Calculated properties

compound; symmetry; method; remark; energy relative to the composition-weighted average of SiO2 and SnO2 in their P6222 forms [meV per atom]
O6 Si2 Sn1; C222; r²SCAN; doubtful: the cell and its end members may not have kept one structure; 3.000